AlAuSTe (space group I2$_{1}$2$_{1}$2$_{1}$, #24) / M11 / calculated energy band gap: 5.51 eV